Calculated properties

PW91 predicts that In2GeSiO7 (space group Cm) has a computed VBM–CBM gap of 2.56 eV.
HSEsol gives a two-dimensional crystal of Ti4S4Te3Se a computed VBM–CBM gap of 0.18 eV.
rev-vdW-DF2 gives monoclinic intermetallic RuRh (space group #10) (biaxial ε_∥ = +1.5%, (010) plane) a computed VBM–CBM gap of 0.00 eV.
rev-vdW-DF2 gives In3GaSe4 (space group Cmmm) (+1.5% uniaxial strain along [001]) a computed VBM–CBM gap of 0.00 eV.
Experiment gives Ta2O5 (phase not stated) a band gap of 4.0 eV (n-type). r2SCAN gives orthorhombic tantalum(V) oxide (space group #55) a computed VBM–CBM gap of 3.47 eV.
LDA gives tetragonal Cu4WO4 (copper tungsten oxide) (space group #139) a computed VBM–CBM gap of 0.23 eV.
PBE0 gives tetragonal CsRbMnCl4 (cesium rubidium manganese chloride) (space group #107) (ferromagnetic order) a computed VBM–CBM gap of 5.14 eV.
LDA predicts that Ge2STe (space group Pm) (-1.6% biaxial strain in the (001) plane) has a computed VBM–CBM gap of 0.00 eV.
PBEsol+D3(BJ) gives trigonal Na2LiF3 (sodium lithium fluoride) (space group #164) a computed VBM–CBM gap of 6.87 eV.
GW (G0W0 from PBE) gives Zn3SSeTe (space group P3m1) (+1.5% biaxial strain in the (0001) plane, other dimensions held) a computed VBM–CBM gap of 0.82 eV.
As measured, unstrained CdSnO3 (perovskite) has a band gap of 3.0 eV. HSE06@PBE predicts that rhombohedral cadmium metastannate (space group #155) (+0.75% uniaxial strain parallel to [1-100]) has a computed VBM–CBM gap of 2.03 eV.
HSE06 gives tetragonal Al4P2AsSb (space group #111) a computed VBM–CBM gap of 1.20 eV.